Simulation summary

According to DFT-PBEsol, CdPbSSe in No. 119 has a highest zone-centre vibration of the computed cell of 199.5 cm⁻¹.

According to r²SCAN+D3(BJ)-ATM, a neutral Sn-on-Cu antisite in NiAs-type SnCu in P63/mmc (32-atom cell, Cu-rich) (remark: doubtful) has a formation energy of 1.45 eV.

According to DFT (r2SCAN), Bi substituting for Ge in ordered ZnSi0.5Ge0.5As2 in No. 82 (substitution level 1/4) (remark: doubtful) has a net spin moment of the cell of 0.111 μB and a largest spin moment on one atom of 0.009 μB.

According to PET-MAD-S 1.6 (machine-learned potential), AlIn5PAs5 in No. 6 has a bulk modulus of 59 GPa.

At the DFT-PBE level, the (11-20) facet of ZnSiN2 in No. 160 (4.6-Å-thick slab) shows an ionization energy of 5.54 eV.

According to DFT-PBEsol, the (10-10) surface of wurtzite CdS in P63mc (14.3 Å film) has an ionization energy of 5.94 eV. In experiments on CdS (P63mc), the ionisation energy is 7.21 eV.

According to DFT-PBE, S substituting for Cl in matlockite-type BaFCl (substitution level 1/8) has a net spin moment of the cell of 0.999 μB and a largest spin moment on one atom of 0.496 μB.

According to DFT (LDA), the (111) facet of fluorite-type CoSi2 (12.3-Å-thick slab) (remark: doubtful: it includes the strain energy of another functional's geometry) has a surface energy of 1.77 J/m2.

According to SevenNet-0+D3(BJ) (machine-learned potential), a 2D form of NaBiAsBr in No. 160 (3-layer slab) has a cleavage energy of 0.91 J/m2.

According to DFT (LDA), the (110) facet of zinc-blende SnC (hydrogen-terminated film, 7.2 Å thick) has an electron affinity of 2.62 eV.

At the DFT (r2SCAN) level, CdGa2S4 in Ama2 shows a density of 3.931 g/cm³, a mean distance to the nearest neighbour of 2.302 Å, a lattice constant a of 7.755 Å, a lattice constant b of 7.825 Å, a lattice constant c of 10.59 Å and a mean distance from Ga to its 4 nearest neighbours of 2.315 Å. Experimentally, CdGa2S4 (defect chalcopyrite, I-4) has a density of 4.03 g/cm³.

According to r²SCAN+rVV10, a neutral O interstitial defect in C15 Laves phase BaPd2 (24-atom simulation cell) has a density of states within about 0.4 eV of the Fermi level of 0.308 states/eV per atom.

According to DFT-PBE, ordered Na0.75Li0.25H2OCl in No. 12 has a shear modulus (Hill average) of 11.17 GPa, a Young's modulus (Hill average) of 28.42 GPa, a highest zone-centre vibration of the computed cell of 3411 cm⁻¹, an energy of mixing from LiH2OCl and NaH2OCl in the Cmcm structure of 2.760 meV/atom, a Poisson's ratio (Hill average) of 0.272 and a longitudinal speed of sound in a polycrystal of 4.528 km/s.

At the HSE06@PBE level, the (100) surface of Ga2PAs in P-4m2 (5.9 Å film) shows an electron affinity of 4.69 eV.

At the DFT-PBEsol level, the (001) surface of Ta2NbSi6 in C222 (13.1 Å film) shows a work function of 4.23 eV.

According to PET-OMat-S+D3(BJ) (machine-learned potential), a 2D form of ordered In0.5Ga0.5Se in No. 156 (1-layer slab) has a formation energy of -0.44 eV/atom.